Formula  Symmetry  System  Method  Remark  Result  observed
PbKF$_3$  Pmmn  -  PBEsol  doubtful  CBM effective mass 0.79 mₑ  -
WTaO$_4$  P$\bar{4}$2$_1$m  -  r2SCAN  -  cell volume per atom 11.5 Å^3/atom  -
MgSiF$_6$  Fm$\bar{3}$m  -  SCAN+rVV10  -  CBM effective mass 0.58 mₑ  -
α-Ti  -  -  PBEsol  -  lattice parameter a 2.901 angstrom; unit-cell parameter c 4.590 angstrom; density 4.752 g/cm^3; average nearest-neighbor distance ⟨d$_{NN}$⟩ 2.841 angstrom; mean Ti–neighbor distance (12 nearest neighbors) 2.871 angstrom  a = 2.95, c = 4.67 Å (hcp), density 4508 kg/m³ (hexagonal)
FeSi-type RuSi  P2$_1$3  -  HSE06  without LO-TO splitting  ω$_{max}$(Γ) 459 cm^-1  -
VB$_2$  R$\bar{3}$m  +1.6% strain applied along the [0001] axis  SevenNet-0 (machine-learned potential)  without LO-TO splitting  ω$_{max}$(Γ) 972 cm^-1  -
Al$_2$BaTe$_4$  Cccm  -  LDA  doubtful: it includes the strain energy of another functional's geometry  formation energy from the elements -0.86 eV atom⁻¹  -
Ta$_2$La$_4$Na$_2$S$_{11}$O  P1  under 3 GPa pressure  r2SCAN  -  total (electronic + ionic) dielectric constant 26.4  -